Simulation summary

| compound | space group | system | functional | calculated Eg [eV] | experiment |
|---|---|---|---|---|---|
| Hf1 Mg1 N4 Sc2 | P2/m | - | optB88-vdW | 0.00 | - |
| CaF2 | Fm-3m | - | optB88-vdW | 7.31 | band gap 12.2 eV (fluorite, low temperature) |
| zinc-blende SnGe | - | -2.25% biaxial strain in the (110) plane, other dimensions held | DFT-LDA | 0.00 | - |
| Ga2 Pt1 Rh3 | P2/m | +1% biaxial strain in the (001) plane | TM | 0.00 | - |
| beryllium hydride | I-42d | -2.4% uniaxial strain along [100] | QSGW | 8.18 | - |
| Ag3 In2 Zn1 | P4/mmm | on the lattice of Mg3ZnIn2 | GGA-PBEsol | 0.00 | - |
| Al1 As1 B1 Sb1 | R3m | at 4 GPa | HSE | 0.00 | - |
| MoRh | P2/m | on the lattice of NbRh | HSE | 0.00 | unstrained MoRh (phase not stated): band gap 0 eV (a metal, no gap) |
| As1 Fr1 Na2 S4 | I-42m | +1.5% biaxial strain in the (100) plane | r2SCANh | 3.17 | - |
| Pb1 Si1 Sn2 | P3m1 | on the lattice of Sn2GeSi | HSE03 | 0.00 | - |
| Bi2 Se5 Sn1 | P1 | - | HSE06+D3(BJ) | 1.54 | - |
| LiI | P-3m1 | -1% uniaxial strain along [1-100] | r2SCAN+D3(BJ) | 4.84 | unstrained LiI (NaCl structure, Fm-3m): band gap 6.1 eV |